{"formula": "bismuth in place of an ruthenium atom in amorphous Ru₅₀Ti₅₀", "case": "mean over sites", "xc": "PBEsol on r2SCAN geometries", "remark": "not checked against measurements; a learned potential made the glass; sites were chosen for an easy hop of the host's atom", "E_b(solute–V_Ru), neighbouring pair, positive for attraction [eV]": 0.66}